Computed values

amorphous InGaZnO4 (cooled at 3 K/ps), O atom (bonded to 3 In and 1 Ga at 1.88 to 2.31 Å), defect-free, quenched sample 2 by r2SCAN (remark: such values missed their lab check; a learned potential made the glass) -> ¹⁷O quadrupole coupling constant (C_Q) -2.92 MHz, quadrupole asymmetry parameter η 0.58
amorphous Ga2O3, O atom (bonded to 3 Ga; 3.50 Å from the defect) at an O vacancy (charge 0; the missing O was bonded to 3 Ga; nearest metals Ga at 1.6 Å, Ga at 1.6 Å, Ga at 1.9 Å, Ga at 3.4 Å and Ga at 3.5 Å) by LAK on r²SCAN geometries (remark: such values missed their lab check; a learned potential made the glass) -> ¹⁷O quadrupole coupling constant (C_Q) 5.10 MHz
amorphous In-Ga-Zn-O (In:Ga:Zn = 1:3:2), O atom (bonded to 2 In and 1 Ga; 3.48 Å from the defect) at interstitial H (charge -1; as a hydroxyl; nearest metals Zn at 2.2 Å, Ga at 2.5 Å, Ga at 2.7 Å, In at 2.8 Å and Ga at 3.0 Å) by r2SCAN (remark: such values missed their lab check; a learned potential made the glass; it may ionize in a larger cell; metals trap two of the electrons, and in HSE06 such forms are almost never as stable as charge +1; includes a lasting rearrangement of the glass) -> ¹⁷O quadrupole coupling constant (C_Q) 5.25 MHz, quadrupole asymmetry parameter η 0.31
a-InZnO (In:Zn = 1:5), O atom (bonded to 4 Zn; 3.04 Å from the defect) at an O vacancy holding two H (charge +2; as one H on metal and a hydroxyl; the missing O was bonded to 1 In and 3 Zn; nearest metals Zn at 1.9 Å, Zn at 2.2 Å, In at 2.3 Å, Zn at 2.8 Å and Zn at 3.1 Å) by LAK on r²SCAN geometries (remark: such values missed their lab check; a learned potential made the glass) -> ¹⁷O quadrupole coupling constant (C_Q) 2.35 MHz